Computed values

Task: estimate the r²SCAN+U+rVV10 result for Fe₅(TeO₃)₆Cl₂ in P1.
Answer: elastic constant (C45) 6.7 GPa, elastic constant (C46) 2.0 GPa and elastic constant (C56) -7.1 GPa

Q: What does r²SCAN+rVV10 give for ZrTi₂Te₄ in C2/m?
A: The elastic constant (C44) is 39.2 GPa, the elastic constant (C55) is 31.7 GPa, the elastic constant (C66) is 47.2 GPa, the elastic constant (C15) is -7.1 GPa, the elastic constant (C25) is 6.5 GPa and the elastic constant (C35) is 10.9 GPa.